PBEsol gives monoclinic MgSnFeF6 (C2, No. 5) an elastic Debye temperature θD of 320.2 K.

r2SCAN+D3(BJ)-ATM gives the point defect B_{C} in Ti2GaC MAX phase (sublattice concentration 1/8) a DOS near EF (about ±0.4 eV) of 0.378 states/eV per atom.